interstitial Ga near the interface of amorphous HfO2 on amorphous InGaZn4O7, 6.8 Å into the amorphous InGaZn4O7 from interface 1, bonded to 5 O at charge +3; TASK (remark: one site in one model; shallow levels aren't counted; includes a wider rearrangement of the stack; the defect moves or rebonds away from this site); stable charge across the gap of amorphous InGaZn4O7 3 e
interstitial Ga near the a-Al2O3/a-InGaZn4O7 interface, depth 1.0 Å in amorphous InGaZn4O7 measured from interface 1, bonds to 5 O in the +3 charge state and to 3 O and 1 Zn in the +1 state; HISS (remark: one site in one model; shallow levels aren't counted; includes a wider rearrangement of the stack; the defect moves or rebonds away from this site); stable charge across the gap of amorphous InGaZn4O7 3 e